Q: What does DFT (PBEsol) give for EuSeS in Cm?
A: The electronic density of states near the Fermi level (within about 0.4 eV) is 1.586 states/eV per atom, the spin polarization near the Fermi level is 90.48 %, the maximum atom-resolved spin moment is 6.271 Bohr magnetons and the ΔH_mix relative to EuSe2 (Immm) and EuS2 (Immm) is 14.73 meV per atom.

Task: estimate the DFT (PBEsol) result for SrCaMg2Hg4Al4 in C2/m.
Answer: electronic density of states near the Fermi level (within about 0.4 eV) 0.384 states/eV per atom and ΔH_mix relative to CaMgHg2Al2 (P-3m1) and SrMgHg2Al2 (P-3m1) 5.801 meV per atom

Task: estimate the r2SCAN+SOC result for the (110) surface plane of Ti3Ru2Cu in P4/mmm (8.6 Å slab).
Answer: work function Φ 4.46 eV

Task: estimate the DFT (PBEsol) result for neutral Cu_{Ag} in Ag2CuSnSe4 in I-42m (32-atom supercell, referenced to the pure elements).
Answer: formation energy E_f -0.23 eV

Task: estimate the hybrid DFT (HSE06) result for the (100) surface of Sb4SeTe5 in Imm2 (4.3 Å film).
Answer: work function Φ 4.07 eV

Task: estimate the PBE0 result for neutral V_{Ge} (site 1 of 3) in Ge3Si3N8 in Cc (28 atoms per supercell).
Answer: calculated largest spacing between adjacent energy levels near the Fermi level 2.738 eV, calculated HOMO-LUMO gap 2.305 eV, total magnetization of the cell 2 Bohr magnetons and maximum atom-resolved spin moment 0.698 Bohr magnetons

Q: What does HSE03 give for a film, in (110) orientation, of MgMnAu2 (about 9 Å thick, with cadmium in place of the outermost magnesium) (remark: doubtful)?
A: The spin polarization near the Fermi level is -16.86 %.

Task: estimate the DFT (PBEsol) result for Ag_{Pd} (10-fold site) in Pd2GeSi in P4mm (1/16 substitution).
Answer: substitution energy 1.82 eV

Q: What does DFT (PBEsol) give for a (0001) film of MgAg3Zn3 (about 9 Å thick (on the ordered crystal's own axes))?
A: The electronic density of states near the Fermi level (within about 0.2 eV) is 0.403 states/eV per atom.

Task: estimate the DFT (LDA) result for Mg3Zn5O8 in Pm.
Answer: calculated bandgap energy 1.28 eV

Q: What does DFT (r2SCAN) give for Si_{In} in Ir3InAl2 in P4/mmm (1/4 substitution)?
A: The cell parameter a is 2.968 Å, the c is 9.707 Å, the avg. dopant–NN distance (14 neighbors) is 2.888 Å and the relative change in mean atomic volume is -2.096 %.

Task: estimate the HISS result for Mg2PdZn5 in I4/mmm.
Answer: electronic density of states near the Fermi level (within about 0.4 eV) 0.255 states/eV per atom

Q: What does WC give for BaCu4As2 in R-3m (remark: doubtful: it includes the strain energy of another functional's geometry)?
A: The ΔHf is -0.34 eV/atom.

Task: estimate the DFT (r2SCAN) result for Rh4Co in I4/m.
Answer: net magnetization 0.71 Bohr magnetons per atom

Task: estimate the DFT (PBEsol) result for BaNaSeF in P4/nmm.
Answer: calculated bandgap energy 2.78 eV

Task: estimate the DFT (r2SCAN) result for a neutral Cs vacancy (18-fold site) in Cs2Ga3 in Fmmm (30-atom cell).
Answer: mean radial shift ⟨Δr⟩ of the defect's first neighbours (negative if inward) -0.093 Å and maximum change in position of a host atom 0.379 Å

Q: What does DFT (r2SCAN) give for neutral Ge_{Ga} (5-fold site) in Ba2Zn4Ga3Ge in C222 (30 atoms per supercell)?
A: The electronic density of states near the Fermi level (within about 0.4 eV) is 0.386 states/eV per atom.

Task: estimate the SCAN result for a nanosheet of InSbSe3 in Cmc21 (1L).
Answer: CBM effective mass 0.28 m0

Q: What does DFT (r2SCAN) give for Ba4Ti3SnS12 in I4mm (remark: doubtful: the gap is so narrow that the bands may be inverted)?
A: The CBM effective mass is 0.67 m0.

Task: estimate the MS-PBEl result for VMo6 in R-3m.
Answer: electronic density of states near the Fermi level (within about 0.2 eV) 0.508 states/eV per atom

Q: What does LDA (VWN) give for Sc4AlInN6 in Cmmm?
A: The calculated bandgap energy is 0.34 eV.

Task: estimate the DFT (PBEsol) result for Li_{Ni} in Mg2NiAu4 in I4/mmm (1/4 substitution).
Answer: cell parameter a 5.501 Å, c 7.959 Å, avg. dopant–NN distance (12 neighbors) 2.799 Å and relative change in mean atomic volume 1.040 %

Task: estimate the MACE-MPA-0 (machine-learned potential) result for Ta2Ru3Al in P4/mmm.
Answer: bulk modulus B0 259 GPa

Q: What does DFT (r2SCAN) give for Co2MoSi3 in R3m?
A: The cell parameter a is 3.811 Å and the c is 19.00 Å.

Task: estimate the HISS result for Bi substituting for Sb (site 2 of 2) in CsNaMg2Sb2 in P4mm (1 in 8).
Answer: calculated largest spacing between adjacent energy levels near the Fermi level 1.527 eV and calculated HOMO-LUMO gap 1.527 eV

Task: estimate the DFT (r2SCAN) result for the (100) surface plane of dimagnesium tricarbide (Mg2C3) in C2/m (14.0 Å slab).
Answer: surface energy γ 1.83 J/m²

Task: estimate the r2SCAN+rVV10 result for neutral Fe_{Cu} in Ti2FeRh2CuAl2 in P-4m2 (32 atoms per supercell).
Answer: electronic density of states near the Fermi level (within about 0.4 eV) 0.356 states/eV per atom

Task: estimate the DFT (LDA) result for MgY2Zn2Cd2 in C2/m (remark: doubtful: it includes the strain energy of another functional's geometry).
Answer: ΔHf -0.32 eV/atom

Task: estimate the DFT (r2SCAN) result for the (100) surface of Ni2ZrGe2 in P4/nmm (7.6 Å film).
Answer: ⟨dNN⟩ 2.395 Å, extent of the slab's atomic coordinates along the surface normal 6.443 Å and shortest interatomic distance d_min 2.267 Å

Task: estimate the OFR2 result for a film, in (10-11) orientation, of Cr2Rh2C (thickness ≈ 9 Å, indices referred to the ordered cell) (remark: doubtful).
Answer: electronic density of states near the Fermi level (within about 0.2 eV) 0.948 states/eV per atom, spin polarization near the Fermi level 8.22 % and maximum atom-resolved spin moment 1.932 Bohr magnetons

Q: What does WC give for the (110) surface of CoAgAl2 in Fm-3m (4.2 Å film) (remark: doubtful: it includes the strain energy of another functional's geometry)?
A: The surface energy γ is 1.38 J/m².

Task: estimate the DFT (LDA) result for the (11-20) surface plane of V2SiN2S2 in P-6m2 (7.5 Å slab) (remark: doubtful: it includes the strain energy of another functional's geometry).
Answer: surface energy γ 2.00 J/m²